Simulation summary

r2SCAN+U gives LiMnIO₆ [R3, No. 146] a total magnetic moment per atom of 0.33 μB/atom. PBEsol gives LiCa₂Ag₂ [Immm, No. 71] a ΔEf of -0.26 eV per atom. HSE06 predicts that LaV₃O₉ [P2₁/m, No. 11] has a calculated direct band gap of 4.22 eV. r2SCAN, for the best-conducting or the mean polarisation predicts that Sc₂PtAu [P4/mmm, No. 123] (remark: above a zero of ε1 at 2.40 eV that is too damped to count) has a ħω_p of the lowest plasmon (most conductive polarisation or polarisation average) of 12.43 eV. r2SCAN gives Co₂AlSi [Fm3̄m, No. 225] a density ρ of 6.65 g/cm3, an energy relative to competing phases of -3 meV atom⁻¹, a cohesive energy of 4.95 eV per atom and a density of states at the Fermi level of 0.25 per eV per atom. r2SCAN predicts that Li4ZnAl [P3m1] has a density ρ of 2.09 g/cm3, an energy relative to competing phases of 6 meV atom⁻¹, a cohesive energy of 2.05 eV per atom and a density of states at the Fermi level of 0.31 per eV per atom. r2SCAN predicts that TbMo₆As₂S₆ [R3̄, No. 148] has a cell volume per atom of 18.6 Å^3/atom. r2SCAN gives NaTaTe₂ [P6₃/mmc, No. 194] an electron effective mass of 0.44 m0.